Computed values

When a neutral scandium-on-yttrium antisite defect (site 4 of 4) in monoclinic Y6ScAlN8 (P2/m) (32-atom cell) is calculated with HISS+SOC, the calculated widest gap near the Fermi level is 1.709 eV and the calculated gap between filled and empty levels is 1.709 eV.